Q: What does GW (G0W0 from r2SCAN) give for titanium at the zirconium position in orthorhombic perovskite PZO (space group Pbam, no. 55) (substitution level 1/8)?
A: The theoretical largest energy gap near the Fermi level is 3.808 eV and the theoretical occupied-unoccupied gap is 3.808 eV.